Crystal  Symmetry  System  Theory  Remark  Result
Ge13C  I-4m2  -1% biaxial strain in the (001) plane  PBEsol  -  lowest zone-center optical phonon frequency (negative if imaginary) 47.57 1/cm
Al2GaLa2Ge  P-6m2  -  rev-vdW-DF2  without LO-TO splitting  highest optical phonon frequency at Γ 336 1/cm
SnHg2ZnTe4  P-4m2  -  LDA  -  formation enthalpy -0.1 eV/atom
Y3SbS2  Immm  -  r2SCAN  -  formation enthalpy -1.9 eV/atom